Calculations on CoIrZrHf (space group F4̄3m) with MACE-MPA-0 (machine-learned potential) (remark: not the ground state) yield a compression modulus of 166 GPa. Calculations on cubic ScB₁₂ (at p = 6 GPa) with r2SCAN meta-GGA yield a near-Fermi-level density of states (DOS, window half-width ≈ 0.4 eV) of 0.075 states/eV per atom.